* MgSc2Al [Fm-3m]: DFT-PBEsol elastic constant C44 78.27 GPa, Voigt-Reuss-Hill Poisson ratio ν_VRH 0.232, polycrystalline P-wave velocity 6.628 km/s, aggregate shear-wave velocity V_S 3.915 km/s, Debye temperature derived from elastic moduli 473.9 K
* Cd4SSe2Te [I-42m]: PET-MAD-S 1.6+D3(BJ) (machine-learned potential) elastic constant C44 20.90 GPa, Voigt-Reuss-Hill Poisson ratio ν_VRH 0.371, polycrystalline P-wave velocity 3.517 km/s, aggregate shear-wave velocity V_S 1.592 km/s, Debye temperature derived from elastic moduli 174.2 K
* AgInGeO4 [I-4]: MACE-MPA-0 (machine-learned potential) elastic constant C44 21.27 GPa, Voigt-Reuss-Hill Poisson ratio ν_VRH 0.365, polycrystalline P-wave velocity 4.030 km/s, aggregate shear-wave velocity V_S 1.857 km/s, Debye temperature derived from elastic moduli 240.4 K
* NaCu3TiS4 [P-43m]: DFT-PBEsol elastic constant C44 8.09 GPa, Voigt-Reuss-Hill Poisson ratio ν_VRH 0.391, polycrystalline P-wave velocity 4.558 km/s, aggregate shear-wave velocity V_S 1.929 km/s, Debye temperature derived from elastic moduli 242.6 K
* CsNa2Sb [R-3m]: PET-MAD-S 1.6 (machine-learned potential) elastic constant C44 7.53 GPa, Voigt-Reuss-Hill Poisson ratio ν_VRH 0.167, polycrystalline P-wave velocity 2.801 km/s, aggregate shear-wave velocity V_S 1.770 km/s, Debye temperature derived from elastic moduli 173.6 K
* YIr2Zn [R3m]: PET-OMat-S (machine-learned potential) elastic constant C44 35.28 GPa, Voigt-Reuss-Hill Poisson ratio ν_VRH 0.337, polycrystalline P-wave velocity 3.910 km/s, aggregate shear-wave velocity V_S 1.939 km/s, Debye temperature derived from elastic moduli 242.1 K
* Rb2AgAuSe2 [P-6m2]: DFT-PBEsol elastic constant C44 13.40 GPa, Voigt-Reuss-Hill Poisson ratio ν_VRH 0.298, polycrystalline P-wave velocity 3.033 km/s, aggregate shear-wave velocity V_S 1.627 km/s, Debye temperature derived from elastic moduli 176.6 K
* Ni2WCu [P4/mmm]: PET-OMAD-S (machine-learned potential) elastic constant C44 133.8 GPa, Voigt-Reuss-Hill Poisson ratio ν_VRH 0.324, polycrystalline P-wave velocity 5.060 km/s, aggregate shear-wave velocity V_S 2.580 km/s, Debye temperature derived from elastic moduli 376.5 K